Computed values

According to r2SCAN+rVV10, substitutional N on one Se site with an adjacent Se vacancy on the opposite side of free-standing monolayer 2H-MoSe$_{2}$ (remark: a lower bound, as the guest's own compounds aren't counted; not checked against measurements) has an energy of formation when neutral, molybdenum-rich, taking nitrogen from N$_{2}$ gas of 1.20 eV and an energy of formation when neutral, selenium-rich, taking nitrogen from N$_{2}$ gas of 3.25 eV.
According to HSE06 hybrid DFT, free-standing single layer of 1T-HfS$_{2}$ with one adsorbed copper atom (remark: depends on the cell's size; not checked against measurements) has an E$_{f}$(q = 0), μ_Cu = μ(fcc Cu) of 1.08 eV.